First-principles data

thiogallate-type CdAl2Se4, neutral Cd vacancy; r2SCAN+rVV10; change of the net moment by a vacancy 2 μB